Computed values

Ag3Cu2NiSn2 (Pm) | DFT (PBE) | electronic density of states near the Fermi level (within about 0.2 eV) 0.360 states/eV per atom
Ba₃N (P6₃/mcm), +0.5% uniaxial strain parallel to [0001] | PBE+D3 | electronic density of states near the Fermi level (within about 0.2 eV) 0.715 states/eV per atom | strain-induced change in total energy 0.213 meV per atom | uniaxial stress σ (positive in tension) 0.257 GPa